Relaxed structures from a DFT study of the etch step F2(g) → F (on 1 In and 1 O) + F (on 2 In), with the surface's In-O parted (F2 breaking its F-F bond) on bare bixbyite In2O3(111)

They can include metastable forms, forms that only their symmetry keeps from distorting, and reference structures, such as a clean host or a free molecule. Many lattices were held, and may come from another functional. Learned potentials proposed many of the starting structures, and made any amorphous part.

A slab (2 F, 48 In and 72 O atoms), relaxed in r2SCAN+rVV10 with the first 40 atoms held:
122
Lattice="14.3236 0 0 -7.1618 12.4046 0 0 0 25" pbc="T T F"
O -0.072 6.263 6
O 1.769 9.211 6
O -1.705 9.331 6
O 3.417 6.011 6.369
O -3.668 6.436 6.37
O 0.243 12.359 6.369
O 10.505 0.03 6.508
O 8.788 2.981 6.468
O 1.933 3.287 6.508
O 5.347 3.3 6.468
O 7.343 6.12 6.468
O 9.039 9.083 6.508
In -0.003 8.268 6.784
In 6.966 1.944 6.857
In 9.152 5.06 6.857
In 5.36 5.396 6.857
In -1.804 5.543 6.966
In 3.259 8.071 6.965
In -1.463 11.191 6.966
In 10.611 2.016 7.104
In 3.6 2.203 7.105
In 1.517 5.307 7.093
In 7.267 8.181 7.105
In -3.327 8.433 7.094
In 1.802 11.065 7.093
In 0.326 2.225 7.333
In -5.4 11.005 7.333
In 5.066 11.575 7.333
O 1.904 0.682 7.372
O 12.775 1.308 7.37
O 6.798 10.41 7.373
O 5.116 0.781 7.595
O 11.085 4.04 7.595
O 5.277 7.579 7.595
O -0.346 4.232 7.854
O 3.665 9.989 7.854
O -3.326 10.585 7.854
O 1.596 7.308 8.069
O -1.633 7.364 8.07
O 0.03 10.133 8.069
O 8.799 5.191 8.947
O 7.21 2.212 8.958
O 5.459 5.054 8.959
O 10.531 1.829 9.234
O 7.49 8.207 9.233
O 3.47 2.374 9.251
O 1.978 11.641 9.334
O 1.922 4.854 9.399
O -3.921 8.303 9.371
O 0.288 1.982 9.491
O -5.604 11.151 9.482
O 5.286 11.686 9.488
In 10.51 4.011 9.743
In 5.367 1.261 9.799
In 5.599 7.132 9.759
In 6.845 10.206 9.815
In 2.03 0.831 9.859
In 12.558 1.341 9.899
In -0.006 4.122 9.989
In 7.162 4.152 9.983
In -3.586 10.34 9.988
In 3.565 10.345 9.989
In 8.705 1.155 10.149
In 1.741 6.913 10.129
In -2.044 7.445 10.124
In 0.302 10.466 10.134
In 3.812 4.281 10.183
In 8.969 6.989 10.202
O -0.313 6.247 10.519
O 1.886 8.984 10.495
O -1.588 9.528 10.478
O -1.955 3.414 10.597
O 5.176 9.03 10.585
O -3.289 12.391 10.632
O 10.859 5.894 10.729
O 3.806 6.455 10.721
O 6.84 0.053 10.77
O 5.521 3.115 11.001
O 8.87 3.306 10.98
O 7.093 6.09 11.007
O 1.563 0.938 11.945
O 7.136 10.499 11.872
O 12.732 1.005 11.999
O -3.834 10.101 12.129
O 3.508 10.673 12.109
O 9.137 0.819 12.163
O 0.289 3.933 12.181
O 3.27 4.246 12.335
O 9.202 7.508 12.358
O 0.357 10.205 12.502
O 1.555 6.931 12.611
O -1.903 7.592 12.611
In -1.75 9.688 12.63
In -0.325 6.045 12.658
In 2.103 9.11 12.659
In -1.701 3.006 12.799
In 1.9 2.771 12.917
In 10.719 6.104 12.865
In 3.735 6.254 12.858
In 5.342 9.59 12.868
In -3.786 12.234 12.906
In 8.632 9.475 13.02
In 0.144 12.396 13.009
In 8.966 2.884 13.079
In 5.25 3.172 13.111
In 7.36 6.325 13.116
In 7.119 12.302 13.101
In 10.884 0.125 13.224
O 7.032 2.118 13.515
O -1.944 4.994 13.479
O 8.99 4.991 13.506
O 5.547 5.266 13.505
O 3.818 8.223 13.482
O -1.805 11.611 13.456
O 3.675 1.848 13.607
O 6.918 8.315 13.619
O 10.873 2.258 13.71
O -5.47 11.366 13.96
O 5.391 11.44 13.986
O 0.094 2.013 14.09
F 1.857 11.897 14.345
F 0.088 2.038 15.532
